DFT results

the elementary step *NO → *N + *O on Co(0001) was studied in optB88-vdW//rev-vdW-DF2 (remark: not checked against measurements), where its reaction energy relative to isolated adsorbed species, without coadsorbate interactions equals -1.66 eV.
A vacancy of B next to a vacancy of N in BN [F-43m] (charge -1, spin 1/2, about Cs symmetry, nucleus: B with 4 N at 1.52 to 1.59 Å, 1.52 Å from the atom with the most spin, mean of 2 alike) was studied in r2SCAN on HSE06 geometries, where its boron-11 quadrupole coupling constant (QCC) equals -0.55 MHz and its Voronoi spin population of the atom equals -0.006 electrons.
Within r2SCAN, N on O's site in amorphous In-Zn oxide (In:Zn = 2:1) (at an O site originally bonded to In at 2.09 Å, In at 2.22 Å, In at 2.25 Å, Zn at 2.47 Å) (remark: a learned potential made the glass; not checked against measurements, and a related check on crystals missed; a single hole may be bound too weakly; one site in one model) is found to have a (0/+1) donor level below the conduction band of -0.95 eV and a (0/+1) donor level above the valence band of 1.84 eV.
an antiparallel bilayer of GaSe-type AlS on H-MoTe2 sliding from AbA BaaB to AbA CbbC stacking (site letters run upward, cations lowercase and anions uppercase, layers constrained to equal in-plane lattice constants) was studied in LDA (remark: not checked against measurements; the LDA lacks long-range dispersion), where its interlayer binding energy (in AbA BaaB stacking) equals 10.40 meV/Å².